monoclinic HfO2 (P2_1/c), Nb-for-Hf substitution neighboring a N-for-O substitution, charge +1, spin 1/2, on the O site with 3 Hf at a mean 2.08 Å, about C1 symmetry, nucleus: Hf with 6 O at 2.04 to 2.24 Å and 1 N at 2.17 Å, 2.17 Å from the atom with the most spin | r2SCAN on HSE06 geometries (remark: this charge is never the stable one) | Voronoi spin population of the atom: 0.000 electrons
4H-SiC, interstitial F neighboring a vanadium-for-Si substitution, 4H polytype, charge -2, spin 1, on the hexagonal site of Si, about Cs symmetry, nucleus: F with 2 Si at 1.86 Å and 1 V at 1.92 Å, part of the defect, 1.92 Å from the atom with the most spin | PBEsol on HSE06 geometries | Voronoi spin population of the atom: 0.040 electrons
monoclinic ZrO2, Os-for-Zr substitution, charge -3, spin 1/2, about C1 symmetry, nucleus: Zr with 7 O at 2.05 to 2.36 Å, 3.65 Å from the atom with the most spin | PBEsol on HSE06 geometries (remark: this charge is never the stable one) | Voronoi spin population of the atom: 0.007 electrons
β-Ga2O3, Fe-for-Ga substitution neighboring a Be-for-Ga substitution, charge -1, spin 5/2, on the Ga site with 4 O at a mean 1.84 Å and the Ga site with 6 O at a mean 2.00 Å, about C1 symmetry, nucleus: Fe with 6 O at 1.91 to 2.26 Å, part of the defect and with the most spin | DD-PBE0 on HSE06 geometries | Voronoi spin population of the atom: 4.302 electrons